Formula & Symmetry & System & Theory & Remark & Result \\
\hline
TiVInC(11$\bar{2}$0) surface & P6$_3$mc & 7.6 Å thick layer & N12 & - & computed band gap 0.00 eV \\
In$_{12}$SnBi$_3$ & P4/mmm & neutral In-site vacancy (V$_\text{In}$) (site 4 of 5), 32 atoms per supercell, pure elements as reference & r²SCAN & doubtful: it relaxed to a cell whose proportions differ from the given one's by over 8% & formation energy 0.20 eV \\
gamma-CuTi-type TiAg & - & Ni incorporated on the Ag sublattice (Ni$_\text{Ag}$), doped with 12.5% nickel & r²SCAN+SOC & - & density of states within about 0.4 eV of the Fermi level 0.552 states/eV per atom \\
ordered Hf$_{2.5}$Zr$_{0.5}$C$_2$N & P3m1 & neutral C-site vacancy (V$_\text{C}$) (site 3 of 4), 48-atom simulation cell & rVV10 & - & density of states within about 0.4 eV of the Fermi level 0.215 states/eV per atom \\
Li$_2$La$_4$AgAuO$_4$Se$_4$ & I$\bar{4}$2m & - & mBJ & - & computed band gap 2.24 eV \\
ordered Zn$_{0.5}$Cd$_{0.25}$Hg$_{0.25}$Te$_{0.5}$Se$_{0.5}$ & C2 & - & HSE06 & - & volume 28.9 Å³/atom \\
Ba3In2O4S2 & I4/mmm & (101) surface, 12.7 Å film & PBEsol & - & electron affinity 4.19 eV \\
Hf2ZrSn2Se10 & P-3m1 & neutral Se vacancy (site 4 of 5), 45-atom cell, from the pure elements & PET-OMat-S+D3(BJ) (machine-learned potential) & - & formation energy 3.08 eV \\
ZrCuSi2 & P4/nmm & (100) surface, 3.7 Å film & PBEsol & - & work function 4.69 eV \\
CaGa$_4$O$_7$ & C2/c & Mo incorporated on the Ga sublattice (Mo$_\text{Ga}$) (site 2 of 2), substitution level 1/16 & r²SCAN+rVV10 & doubtful: it includes the strain energy of another functional's geometry & substitution energy 3.28 eV \\
Ba$_2$Cu$_4$GeSb$_3$ & C222 & Bi incorporated on the Sb sublattice (Bi$_\text{Sb}$) (4-fold site), substitution level 1/9 & r²SCAN & - & lattice constant a 6.518 Å; lattice constant b 6.519 Å; lattice constant c 10.75 Å; mean distance from the doped site to its 4 nearest neighbours 2.722 Å; change in volume per atom 0.725 % \\
Au$_3$Cu$_{13}$ & Amm2 & Pd incorporated on the Au sublattice (Pd$_\text{Au}$) (next to 2 Au and 10 Cu), substitution level 1/6 & HSE06 & - & substitution energy -0.44 eV \\